First-principles data

Sr2MnTeO6 (I4/m) | PBEsol (remark: not the ground state) | lowest optical phonon at the zone centre (negative if imaginary): -44.37 cm⁻¹